- BaGa(BO3)F2 in P63/m, (11-24) surface: r²SCAN surface formation energy 0.88 J m-2
- Be2 Pt1 Ta2 in No. 127, dilute Cu solute: r²SCAN Cu solution energy E_sol 0.19 eV, ΔH_sol(Cu) at saturation 0.29 eV, relaxation volume of the Cu solute -2.4 Å3, heat of solution at saturation minus that from the element 0.10 eV
- alpha-silicon nitride, oxygen at an interstitial site: r²SCAN (remark: with the framework broken) binding energy (BE) of one additional O atom -1.45 eV
- NdCo4Ga in P6/mmm, (10-10) surface: r²SCAN surface formation energy 1.58 J m-2
- Cu8Mg4Ge4Te15S in Cm, (201) surface: r²SCAN (remark: may be polar) surface formation energy 0.43 J m-2
- CdI2-type tin diselenide: r2SCAN+rVV10 theoretical density 5.82 g cm⁻³, formation energy with respect to competing phases -67 meV per atom, cohesion energy 3.40 eV/atom [expt.: density 6.01 g/cm³ (trigonal), cohesive energy 3.03 eV per atom (heats of formation)]
- antiperovskite Mg3AsN in Pm-3m: r2SCAN, of the electrons alone, at long wavelengths n 2.930, double refraction 0.000
- ordered Ba₀.₂₅Ca₀.₇₅ in No. 194: r2SCAN+rVV10 volume per atom 47.9 Å³/atom
- Cu1 K1 S3 Zr1 in No. 63: r²SCAN clamped-ion permittivity ε_∞ computed with the r2SCAN functional 7.10
- Ga7 Nd8 Ni1 O24 in No. 2: r2SCAN+U (remark: 4f moments left out; the magnetic order is undecided) largest atomic magnetic moment 1.04 Bohr magnetons, spontaneous magnetization 0.03 T, energy gain of the FM state over the most stable alternative spin configuration 0.0 meV per magnetic atom
- Sc7Cu2Te2 in Imm2: r2SCAN+rVV10 (remark: the magnetic order is undecided) net magnetic moment μ 0.17 Bohr magnetons per atom
- perovskite YRuO₃, neutral oxygen vacancy, under oxygen-rich conditions: r²SCAN E_form 4.53 eV